First-principles data

Formula & Case & Functional & Remark & Average DOS within approximately ±0.4 eV of the Fermi level [states/eV per atom] \\
\hline
spinel MgV2O4 & Cr atom occupying a Mg lattice site (Cr(Mg)), 1 of 4 replaced & r2SCAN & not the ground state; doubtful: the cells may differ in a second way, such as a distortion that only some of them made, so their differences needn't come from the stated change & 0.361 \\